DFT results

When the etch step (*O)3Si(CF3) + HCl(g) → (*O)3SiCl + CHF3(g) (HCl replacing CF3) on α-cristobalite SiO2 cut along the (101) plane and hydroxylated to 4.9 Q³ Si–OH groups per nm² (1.63 nm² cell) is calculated with r²SCAN+rVV10 (remark: not checked against measurements), the adsorption energy before reaction (negative if bound) is -0.42 eV.
We ran r²SCAN+rVV10 on the etch step H2O2(g) → H2O (near the surface, with no covalent bond to it) + O (on the site's own Si and its neighbour H), with the surface's Si-H (the named bond) parted (the first reaction of H2O2 near the Si-H end group's bond of (*Si)(*SiH)2SiH) on Si(110) surface with each topmost Si atom bonded to one H atom (1.25 nm² cell) (remark: not checked against measurements) and found that its adsorption energy before reaction (negative if bound) is -0.22 eV and its reaction energy (from the separated reactants to the product) is -4.49 eV.
We ran r²SCAN+rVV10 on the etch step (*Ge)(*GeH)2Ge• + CF3I(g) → (*Ge)(*GeH)2GeI + CF3(g) (the dangling bond taking I from CF3I) on Ge(110) surface with each topmost Ge atom bonded to one H atom (1.36 nm² cell) (remark: not checked against measurements) and found that its adsorption energy before reaction (negative if bound) is -0.27 eV, its reaction energy (from the separated reactants to the separated products) is -0.39 eV, its reaction energy (from the separated reactants to the adsorbed products, before desorption) is -0.57 eV and its desorption energy of the gaseous product is 0.17 eV.
When the etch step (*N)2(*NH)SiH + HF(g) → (*N)2(*NH)SiF + H2(g) (HF replacing H) on β-Si3N4(0001) surface with 6.0 NH2 groups and 6.0 NH groups per nm² (1.50 nm² cell) is calculated with HSE06-D3(BJ)//r²SCAN+rVV10 (remark: not checked against measurements), the adsorption energy before reaction (negative if bound) is -0.73 eV.